First-principles data

Task: estimate the r2SCAN meta-GGA result for In12GaSn3 (#123).
Answer: free-carrier plasma frequency 8.61 eV, rms electron group velocity at EF 13.1 ×10⁵ m/s, resistivity–mean free path product (ρλ) 9.14 ×10⁻¹⁶ Ω m², smallest principal plasma frequency 7.84 eV, largest principal plasma frequency 8.97 eV and electrical resistivity times electron mean free path (ρ·λ) for transport along the best axis 8.47 ×10⁻¹⁶ Ω m²

Q: What does r2SCAN meta-GGA give for Cu3Si (#47)?
A: The free-carrier plasma frequency is 7.71 eV, the rms electron group velocity at EF is 9.38 ×10⁵ m/s, the resistivity–mean free path product (ρλ) is 8.04 ×10⁻¹⁶ Ω m², the smallest principal plasma frequency is 6.85 eV, the largest principal plasma frequency is 8.16 eV and the electrical resistivity times electron mean free path (ρ·λ) for transport along the best axis is 7.11 ×10⁻¹⁶ Ω m².

Task: estimate the r2SCAN meta-GGA result for Pt9AgGa2 (#123).
Answer: free-carrier plasma frequency 4.67 eV, rms electron group velocity at EF 3.56 ×10⁵ m/s, resistivity–mean free path product (ρλ) 9.26 ×10⁻¹⁶ Ω m², smallest principal plasma frequency 3.96 eV, largest principal plasma frequency 4.99 eV and electrical resistivity times electron mean free path (ρ·λ) for transport along the best axis 8.10 ×10⁻¹⁶ Ω m²

Q: What does r2SCAN meta-GGA give for RbFeCrS3 (#11)?
A: The free-carrier plasma frequency is 0.38 eV, the rms electron group velocity at EF is 0.97 ×10⁵ m/s, the resistivity–mean free path product (ρλ) is 377 ×10⁻¹⁶ Ω m², the smallest principal plasma frequency is 0.27 eV, the largest principal plasma frequency is 0.47 eV and the electrical resistivity times electron mean free path (ρ·λ) for transport along the best axis is 270 ×10⁻¹⁶ Ω m².

Task: estimate the r2SCAN meta-GGA result for ordered InSn0.5Si0.5P2 (#42).
Answer: free-carrier plasma frequency 1.55 eV, rms electron group velocity at EF 6.03 ×10⁵ m/s, resistivity–mean free path product (ρλ) 128 ×10⁻¹⁶ Ω m², smallest principal plasma frequency 0.99 eV, largest principal plasma frequency 2.16 eV and electrical resistivity times electron mean free path (ρ·λ) for transport along the best axis 71.6 ×10⁻¹⁶ Ω m²

Task: estimate the r2SCAN meta-GGA result for Cu5As (Cmme).
Answer: free-carrier plasma frequency 4.83 eV, rms electron group velocity at EF 6.11 ×10⁵ m/s, resistivity–mean free path product (ρλ) 14.1 ×10⁻¹⁶ Ω m², smallest principal plasma frequency 4.66 eV, largest principal plasma frequency 5.01 eV and electrical resistivity times electron mean free path (ρ·λ) for transport along the best axis 13.1 ×10⁻¹⁶ Ω m²

Q: What does r2SCAN meta-GGA give for PdAg5Au6 (#12)?
A: The free-carrier plasma frequency is 7.33 eV, the rms electron group velocity at EF is 11.5 ×10⁵ m/s, the resistivity–mean free path product (ρλ) is 11.0 ×10⁻¹⁶ Ω m², the smallest principal plasma frequency is 6.76 eV, the largest principal plasma frequency is 7.89 eV and the electrical resistivity times electron mean free path (ρ·λ) for transport along the best axis is 9.74 ×10⁻¹⁶ Ω m².

Q: What does r2SCAN+rVV10 give for Ba6PS2I3 (#12)?
A: The free-carrier plasma frequency is 2.85 eV, the rms electron group velocity at EF is 5.34 ×10⁵ m/s, the resistivity–mean free path product (ρλ) is 33.9 ×10⁻¹⁶ Ω m², the smallest principal plasma frequency is 2.46 eV, the largest principal plasma frequency is 3.06 eV and the electrical resistivity times electron mean free path (ρ·λ) for transport along the best axis is 30.5 ×10⁻¹⁶ Ω m².

Q: What does r2SCAN+U give for cubic quadruple perovskite CaMn7O12?
A: The free-carrier plasma frequency is 2.79 eV, the rms electron group velocity at EF is 4.94 ×10⁵ m/s, the resistivity–mean free path product (ρλ) is 31.6 ×10⁻¹⁶ Ω m² and the charge-current spin polarization Pj is 100 %.

Task: estimate the r2SCAN meta-GGA result for CaNiCu (#8).
Answer: free-carrier plasma frequency 3.50 eV, rms electron group velocity at EF 4.10 ×10⁵ m/s, resistivity–mean free path product (ρλ) 18.3 ×10⁻¹⁶ Ω m², smallest principal plasma frequency 2.92 eV, largest principal plasma frequency 3.94 eV and electrical resistivity times electron mean free path (ρ·λ) for transport along the best axis 13.5 ×10⁻¹⁶ Ω m²

Q: What does r2SCAN meta-GGA give for Hf2NbZn2 (#12)?
A: The free-carrier plasma frequency is 3.34 eV, the rms electron group velocity at EF is 3.40 ×10⁵ m/s, the resistivity–mean free path product (ρλ) is 16.2 ×10⁻¹⁶ Ω m², the smallest principal plasma frequency is 2.75 eV, the largest principal plasma frequency is 3.81 eV and the electrical resistivity times electron mean free path (ρ·λ) for transport along the best axis is 12.5 ×10⁻¹⁶ Ω m².

Task: estimate the r2SCAN meta-GGA result for Mg2NbPt9 (#123).
Answer: free-carrier plasma frequency 4.00 eV, rms electron group velocity at EF 3.56 ×10⁵ m/s, resistivity–mean free path product (ρλ) 12.3 ×10⁻¹⁶ Ω m², smallest principal plasma frequency 3.45 eV, largest principal plasma frequency 4.25 eV and electrical resistivity times electron mean free path (ρ·λ) for transport along the best axis 10.9 ×10⁻¹⁶ Ω m²